Computed values

With r²SCAN, we obtain for Ti5W3CN3 (Imm2, No. 44) a lattice parameter a of 6.079 Å, a lattice parameter b of 7.002 Å, a lattice parameter c of 6.997 Å, a calculated density of 9.421 g/cm3, a ⟨dNN⟩ of 2.033 Å and a smallest first-neighbour distance of nitrogen of 2.000 Å.

With r²SCAN, we obtain for MgAgZn2Se4 (Ama2, No. 40) a lattice parameter a of 8.111 Å, a lattice parameter b of 8.292 Å, a lattice parameter c of 11.62 Å, a calculated density of 4.918 g/cm3 and a ⟨dNN⟩ of 2.471 Å.